1. InSb [No. 12]: HSE06 hybrid DFT electronic density of states near the Fermi level (within about 0.2 eV) 0.452 states/eV per atom, average Fermi velocity 12.82 10⁵ m/s
2. C6H16O4P2 [No. 2], at a pressure of 2 GPa: optPBE-vdW (remark: doubtful) hole effective mass (harmonic mean over directions) 1.390 m₀
3. FeCa2O3Br [No. 129]: r²SCAN+D3(BJ) (remark: not the ground state) formation energy from the elements -2.56 eV per atom
4. Pt2Ti5Ta [No. 115], in the unit cell of TaTi5Fe2: r²SCAN-L electronic density of states near the Fermi level (within about 0.2 eV) 0.874 states/eV per atom